Within r2SCAN+rVV10, Mg2In4Se3S5 (Cm) is found to have a density of 4.57 g cm⁻³, a signed distance to the hull of all other phases (positive above) of 20 meV atom⁻¹ and a crystal binding energy relative to isolated atoms of 3.68 eV per atom.
Within r2SCAN, BaPbFeNbO6 (Pmn21) is found to have a magnetic moment per atom of 0.00 μB/atom.
When SnO2 (P42/mnm) is measured, the density is 6.95 g/cm³ (298 K) and the cohesive energy is 1381.1 kJ/mol (atomisation enthalpy at 298 K). Within r2SCAN, scrutinyite-type SnO2 is found to have a density of 7.03 g cm⁻³, a signed distance to the hull of all other phases (positive above) of 17 meV atom⁻¹ and a crystal binding energy relative to isolated atoms of 4.83 eV per atom.
Within r2SCAN, ZrHgCd2 (P4/mmm) is found to have a volume per atom of 21.1 Å^3/atom.
Within Meep, on r2SCAN, ReOsB4 (Pmm2) is found to have a dense L/S contrast of the mask of 96.2 % and a mask-induced best-focus difference between two pitches of 5.6 nm.
Within optB86b-vdW, TaWSe (P4/nmm) is found to have a formation energy per atom of -0.29 eV per atom.
Within r2SCAN+U, Y8Cu7MgO20 (P1) is found to have a compression modulus of 130 GPa.
Within HSE06, GaAlN2 (I-42d) is found to have a calculated minimum direct band gap of 4.27 eV.